1. MnFeZnAl3 (I4/mmm): HSE (remark: doubtful: it relaxed to a cell whose proportions differ from the given one's by over 8%) theoretical bandgap energy 0.00 eV